Simulation summary

MnRu3 (R-3m), on the lattice of MnFe3; GGA-PBEsol; magnetic moment per atom: 0.32 Bohr magnetons per atom
TiCo (Pm-3m); PW91 (remark: not the ground state; doubtful); magnetic moment per atom: 0.38 Bohr magnetons per atom